Calculated properties

r2SCAN predicts that W3O6(BO3)2 (space group P2) has a ρ of 5.10 g/cm^3 and a cohesive energy of 6.48 eV/atom. PBE gives Ca4Cd3Bi (space group P4/mmm, tetragonal) a ρ of 5.01 g/cm^3, a signed distance to the hull of all other phases (positive above) of 66 meV per atom, a cohesive energy of 2.01 eV/atom and a Fermi-level density of states of 0.69 per eV per atom.